* Nb self-diffusion along the Σ5 (310)[001] symmetric tilt grain boundary in bcc Nb: DFT-r2SCAN (remark: this method missed its lab check; may depend on the cell's width) activation energy for Nb self-interstitial migration along [1$\bar{3}$0] 1.23 eV